Calculated properties

Within ωB97M-V//PBE0-D3(BJ), the gas-phase reaction B(OMe)3 + H2S → B(OMe)2(SH) + MeOH (remark: not checked against measurements; the barrier from the reactants' complex may be much higher) is found to have an enthalpy of activation, ΔH‡, at T = 298 K for a single step, with separated reactants as the zero of enthalpy of 117.6 kJ mol⁻¹, an apparent Gibbs free energy barrier of the single step at 298 K and 1 bar, relative to infinitely separated reactants of 163 kJ mol⁻¹, an apparent Gibbs free energy barrier of the single step at 500 K and 1 bar, relative to infinitely separated reactants of 193 kJ mol⁻¹ and an apparent Gibbs free energy barrier of the single step at 700 K and 1 bar, relative to infinitely separated reactants of 222 kJ mol⁻¹.